Simulation summary

α-quartz silicon(IV) oxide (P3221, no. 154), O-site S (SO), μ_tot(q = +2) = 0 μB, μ_tot(q = +1) = 1 μB; HSE06 hybrid DFT (remark: it has rearranged away from the named sites; the same atoms are lower as another defect; one vibration describes it poorly; such barriers missed their lab check, and real ones can be far lower); classical capture barrier from the configuration-coordinate curves (hole capture at charge +1): 0.89 eV
monoclinic hafnium(IV) oxide (P21/c, no. 14), O-site As (AsO), 4-coordinate O site, mean O–Hf bond length 2.20 Å, spin-only moments 0 μB (charge +3) and 1 μB (charge +2), charge +2 in a higher-lying local minimum; HSE06 hybrid DFT (remark: it has rearranged away from the named sites; one charge is never the lowest (negative U); from an extrapolated curve; such barriers missed their lab check, and real ones can be far lower); classical capture barrier from the configuration-coordinate curves (electron capture at charge +3): 0.06 eV
beta-trisilicon tetranitride, Ir interstitial defect (Ir_i), μ_tot(q = +3) = 0 μB, μ_tot(q = +2) = 1 μB; HSE06 hybrid DFT (remark: the carrier changes its orbital on the way; such barriers missed their lab check, and real ones can be far lower); classical capture barrier from the configuration-coordinate curves (hole capture at charge +2): 0.08 eV; Marcus capture barrier (hole capture at charge +2): 0.08 eV
wurtzite GaN (P63mc), Sn on Ga's site next to a vacancy of Ga, net spin 1 μB at charge -1 and 0 μB at charge -2; DD-r2SCAN (remark: from an extrapolated curve; such barriers missed their lab check, and real ones can be far lower); classical capture barrier from the configuration-coordinate curves (hole capture at charge -2): 1.38 eV
4H-carborundum, B–vacancy complex (BSi–VC), on the hexagonal site of C and the quasi-cubic site of Si, magnetic moment 0 μB at charge +1 and 1 μB at charge 0, metastable configuration at charge +1; r2SCAN meta-GGA (remark: such barriers missed their lab check, and real ones can be far lower); classical capture barrier from the configuration-coordinate curves (electron capture at charge +1): 0.27 eV; Marcus capture barrier (electron capture at charge +1): 0.13 eV; classical capture barrier from the configuration-coordinate curves (hole capture at charge 0): 0.97 eV; Marcus capture barrier (hole capture at charge 0): 0.86 eV
InGaZnO4 (indium gallium zinc oxide) (P2/m, no. 10), Al–vacancy complex (AlZn–VO), cation-ordered cell, O site with 3 In + 1 Zn neighbours and average bond length 2.12 Å, M = 0 μB at charge +3, M = 1 μB at charge +2; HSE06 hybrid DFT (remark: one charge is never the lowest (negative U); the pair isn't bound at some charges; from an extrapolated curve; such barriers missed their lab check, and real ones can be far lower); classical capture barrier from the configuration-coordinate curves (electron capture at charge +3): 0.02 eV; Marcus capture barrier (electron capture at charge +3): 0.03 eV; Marcus capture barrier (hole capture at charge +2): 0.77 eV